DFT results

Ni8Bi8SI (space group P4), cell and coordinates from the r²SCAN meta-GGA
functional: HSE06 + Boltzmann transport with a constant relaxation time
remark: the same calculation in r2SCAN missed its lab check on Hall coefficients for a constant mean free path; a component's sign depends on the scattering that is assumed; so anisotropic that a polycrystal's value can lie far from the mean
ordinary weak-field Hall coefficient at 295 K (negative if electron-like) (field along a): -1.47 ×10⁻¹⁰ m³/C
ordinary weak-field Hall coefficient at 295 K (negative if electron-like) (field along c): -21.3 ×10⁻¹⁰ m³/C
ordinary weak-field Hall coefficient at 295 K (negative if electron-like) (averaged over directions): -8.08 ×10⁻¹⁰ m³/C

C2H6 on the mixed cobalt/silicon-terminated CoSi (100) surface
functional: rev-vdW-DF2
zero-point energy change on adsorption: 0 eV
net Bader charge on the adsorbate: 0.00 e
work function change on adsorption (one adsorbate per 1.17 nm²): -0.32 eV
highest harmonic wavenumber of the adsorbate: 3028 cm-1

amorphous InGaZnO_x (In/Ga/Zn molar ratio 3/1/2), Zn atom (bonded to 4 O; 3.98 Å from the defect) at an O vacancy (charge +2; the missing O was bonded to 1 In, 1 Ga and 2 Zn; nearest metals Zn at 2.0 Å, Zn at 2.3 Å, In at 2.6 Å, Ga at 2.6 Å and In at 3.3 Å)
functional: DFT-r2SCAN
remark: not checked against measurements; a learned potential made the glass; without the cell's charged background, about 0.2 eV higher per unit of positive charge; with the core hole its sign may differ
initial-state Zn 1s binding-energy shift (relative to its element's mean in the defect-free film): -0.20 eV
initial-state Zn 1s binding-energy shift (relative to the same atom without the defect): -0.03 eV

elementary step TiHI3* + * → TiI3* + H* on Al3Ti(110) with Al termination
functional: optB88-vdW//rev-vdW-DF2
remark: this method puts whole depositions too far uphill
reaction energy (each species adsorbed separately): 0.31 eV

amorphous InGaZnO_x (In/Ga/Zn molar ratio 1/2/1), metal atom (of those within 4 Å) whose 1s level changes most at an O vacancy (charge +2)
functional: HSE06 on r2SCAN geometries
remark: such values missed their lab check, which had only other elements; a learned potential made the glass; some sites include a lasting rearrangement of the glass
size of the quadrupole coupling C_Q of ¹¹⁵In (mean over 4 sites where that is In): 238 MHz
size of the quadrupole coupling C_Q of ¹¹⁵In (lowest of 4 sites where that is In): 167 MHz
size of the quadrupole coupling C_Q of ¹¹⁵In (highest of 4 sites where that is In): 332 MHz
scatter (1σ) of the size of the quadrupole coupling C_Q of ¹¹⁵In (over 4 sites where that is In): 71 MHz

amorphous InGaZnO4 surface with an OH density of 6.9 nm⁻², reaction O-H* + O-Mg(C5H5)* → (O)2Mg* + CpH (later ligand exchange; following O-H* + MgCp2 → O-Mg(C5H5)* + CpH; the grafted Mg is bonded to one O and one OH of the surface), surface cell area 1.16 nm²
functional: transition-state theory on rev-vdW-DF2//r2SCAN+rVV10
remark: r2SCAN+rVV10 missed its lab check on barriers; may be largely strain; one patch of a glass that a learned potential made; the products lie above the transition state
log10 of the rate constant of crossing the barrier in s⁻¹ (100 °C): 7.9
log10 of the rate constant of crossing the barrier in s⁻¹ (200 °C): 8.8
log10 of the rate constant of crossing the barrier in s⁻¹ (300 °C): 9.5
log10 of the rate constant of crossing the barrier in s⁻¹ (400 °C): 9.9

free-standing Hf0.5Zr0.5O2 slab (parent phase: polar orthorhombic Pca21, orientation: (101), cation layers: 8), polar c axis, alternating Hf/Zr planes, 3 × (O → NH) per 37 Å² surface cell on each side
functional: r2SCAN+rVV10
remark: not checked against measurements; it may have no barrier to the lower form; only metastable
spacing between cation layers 7 and 8 (counted from the polarization's positive face): 1.630 Å

gaseous RhI3, name: rhodium triiodide
functional: PBE0-D3(BJ)//ωB97X-D3(BJ)
remark: not checked against measurements; a ground state's spin is unsure
vertical ionization energy: 8.50 eV
adiabatic ionization energy (the cation is rearranged): 8.62 eV
adiabatic electron affinity: 3.82 eV

Ti (space group P63/mmc), randomly placed interstitial C atoms, 3.1 per 100 lattice sites, atoms at rest, averaged over directions
functional: PBEsol + Kubo-Greenwood
remark: not checked against measurements; the extrapolation to zero broadening is over 20% unsure
residual resistivity: 45.0 μΩ cm
residual resistivity per defect concentration: 14 μΩ cm per % of sites

amorphous Ga-Zn oxide (Ga:Zn = 1:5), Ga atom (neighbours O at 1.84, 1.90 and 1.92 Å; H at 1.57 Å; nearest metal Zn at 2.81 Å; 1.57 Å from the defect) at an O vacancy holding one H (charge 0; as H on metal; the missing O was bonded to 1 Ga and 2 Zn; nearest metals Ga at 1.6 Å, Zn at 2.1 Å, Zn at 2.9 Å, Zn at 3.1 Å and Zn at 3.5 Å)
functional: LAK on r2SCAN geometries
remark: not checked against measurements; a learned potential made the glass; the isotropic part lacks core polarization; this form is never the stable one in HSE06
isotropic ⁶⁹Ga hyperfine coupling: 26.4 MHz
principal ⁶⁹Ga hyperfine value (smallest in size): 22.6 MHz
principal ⁶⁹Ga hyperfine value (middle in size): 22.9 MHz
principal ⁶⁹Ga hyperfine value (largest in size): 33.8 MHz

Lu2Zn17 intermetallic (space group R-3m), cell and coordinates from the r²SCAN meta-GGA
functional: LAK
ballistic conductance per area (across the (0001) plane): 0.382 ×10¹⁵ S/m²
ballistic conductance per area (across the (10-10) plane): 0.377 ×10¹⁵ S/m²
ballistic conductance per area (across the (11-20) plane): 0.373 ×10¹⁵ S/m²
ballistic conductance per area (across the (10-11) plane): 0.383 ×10¹⁵ S/m²

pristine W(110), reaction MoO2Cl2 → MoCl* + O* + O* + Cl* (in which further bonds part too), 1.13 nm² surface unit cell
functional: r2SCAN+rVV10
remark: other bonds change too
Mo-O distance at the transition state (a bond that the reaction breaks): 2.22 Å
lower bound on the transition state's imaginary frequency: 78 cm-1

the reaction Rh(cod)Cp(g) + 13 HCOOH(g) → Rh(s) + 26 CO(g) + 43/2 H2(g), cod: 1,5-cyclooctadiene
functional: r2SCAN+rVV10//rev-vdW-DF2
remark: this method missed its lab check, putting depositions too far uphill
electronic reaction energy: 34.93 eV
reaction free energy with each gas at 1 bar (200 °C): 6.91 eV
reaction free energy with each gas at 1 bar (300 °C): 2.24 eV
reaction free energy with each gas at 1 bar (400 °C): -2.46 eV

the reaction Ir(CH3NC(CH3)NCH2)* → Ir* + CH3NC(CH3)NCH2* on Ir(111)
functional: harmonic transition-state theory on rev-vdW-DF2
remark: this method missed its lab check on barriers
log10 of the forward rate constant in s⁻¹ (200 °C): 2.7
log10 of the forward rate constant in s⁻¹ (300 °C): 4.2
log10 of the forward rate constant in s⁻¹ (400 °C): 5.4
log10 of the backward rate constant in s⁻¹ (300 °C, per site at unit coverages): 5.3

Cu2O(100) with 5.6 bridging OH per nm² (a model of copper's native oxide), reaction C4H12NOSi* + H2 → C4H13NOSi + H* at a full inhibitor layer of bis(dimethylamino)dimethylsilane (bound by SiMe2(NMe2)2 + H* → SiC4H12N* + C2H7N; 1.4 per nm²), 1.43 nm² cell, gas at 10 Pa
functional: transition-state theory on rev-vdW-DF2//r2SCAN+rVV10
remark: r2SCAN+rVV10 missed its lab check on layers' densities and losses
Arrhenius activation energy of the reaction from the adsorbed state (250 °C): 0.88 eV
log10 of the rate constant of the reaction from the adsorbed state in s⁻¹ (250 °C): 2.3
log10 of the reverse rate constant in s⁻¹ (250 °C): 12.4
log10 of the reaction probability per collision (250 °C): -11.6

aqueous conversion of [Zn(C2H2O2S)(H2O)4] (octahedral, singlet, ligand bound by 1 carboxyl O and 1 thiol S) to [Zn(C2H2O2S)(H2O)3] (trigonal bipyramidal, singlet, ligand bound by 1 carboxyl O and 1 thiol S), balanced by liquid water; ligand, in any protonation state: thioglycolate
functional: r2SCAN-D4/SMD//B3LYP-D4 with no outer waters
remark: not checked against measurements
standard Gibbs energy change at 25 °C: -9.4 kJ/mol

SrTiO3–LaAlO3 perovskite superlattice with (111) orientation, 2 and 2 cation planes in turn, stress-free, space group R3, pseudocubic axes a ≤ b ≤ c, single domain at 0 K and fixed strain
functional: r2SCAN+rVV10 with PBEsol's Born charges and ε∞
remark: this method missed its lab check; functionals give different space groups; the cell is polar, so this may be a frozen ferroelectric's response; omits the quantum motion that keeps real SrTiO3 non-polar
permittivity between fields of ±1 MV/cm (normal to the layers): 42.0
polarization induced by 1 MV/cm (normal to the layers, in the stiffer sense): 3.55 μC/cm²
energy density stored at 1 MV/cm (normal to the layers, in the stiffer sense): 1.76 J/cm³
polarization induced by 1 MV/cm (normal to the layers, in the softer sense): 3.70 μC/cm²
energy density stored at 1 MV/cm (normal to the layers, in the softer sense): 1.87 J/cm³

gas-phase reaction GaH2(OiPr) → GaH(OiPr) + H
functional: a collision-limit estimate on CCSD(T)//PBE0-D3(BJ)
remark: not checked against measurements
log10 of an upper bound on the high-pressure rate constant in s⁻¹ (200 °C): -20.8
log10 of an upper bound on the high-pressure rate constant in s⁻¹ (300 °C): -14.3
log10 of an upper bound on the high-pressure rate constant in s⁻¹ (400 °C): -9.7

amorphous TiO2 surface with an OH density of 4.1 nm⁻², reaction C3H9OSi* + H2O → C3H10OSi + OH* at a full inhibitor layer of (dimethylamino)trimethylsilane (bound by SiMe3(NMe2) + H* → SiC3H9* + C2H7N; 3.4 per nm²), 1.46 nm² supercell, gas pressure 10 Pa
functional: transition-state theory on rev-vdW-DF2//r2SCAN+rVV10
remark: r2SCAN+rVV10 missed its lab check on layers' densities and losses; one patch of a glass that a learned potential made
Arrhenius activation energy of the reaction from the adsorbed state (250 °C): 0.67 eV
log10 of the rate constant of the reaction from the adsorbed state in s⁻¹ (250 °C): 4.9
log10 of the reverse rate constant in s⁻¹ (250 °C): 12.9
log10 of the reaction probability per collision (250 °C): -7.5

the reaction CHOH* → COH* + H* on Si-terminated C54-TiSi2(111)
functional: harmonic transition-state theory on RPBE//rev-vdW-DF2
log10 of the forward rate constant in s⁻¹ (200 °C): 7.4
log10 of the forward rate constant in s⁻¹ (300 °C): 8.4
log10 of the forward rate constant in s⁻¹ (400 °C): 9.2
log10 of the backward rate constant in s⁻¹ (300 °C, per site at unit coverages): 9.0

hydroxylated monoclinic HfO2(001), with 7.6 bridging OH per nm², reaction O-H* + Hf(NMe2)4 → O-Hf(NMe2)3* + HNMe2 (first ligand exchange), 1.06 nm² cell
functional: rev-vdW-DF2//r2SCAN+rVV10
remark: r2SCAN+rVV10 missed its lab check on barriers; a barrierless path may exist; a lower path may exist
overall barrier (largest rise from any state to a later one, desorption included): 0.16 eV

interstitial N2 in amorphous In-Ga-O (In:Ga = 2:1), Fermi level at the bottom of the conduction band, with N2 gas as the reference state
functional: DFT-HSE06
remark: a learned potential made the glass; not checked against measurements; without dispersion
standard deviation over sites beside voids of the formation energy (charge 0): 0.63 eV

gas-phase reaction W(C2H4)(CO)5 → W(C2H4)(CO)4 + CO
functional: PBE0-D3(BJ)
remark: this method missed its lab check
bond dissociation enthalpy at 298 K: 162.8 kJ/mol
reaction entropy at 298 K and 1 bar: 156 J/(mol K)

single Ru adatom on the Co_0.75Al_0.25 top layer of Co(0001)
functional: RPBE
remark: the same calculation in r2SCAN+rVV10 missed its lab check on metal adatoms; the added element's arrangement is assumed
adsorption energy from the free atom (negative if bound): -4.325 eV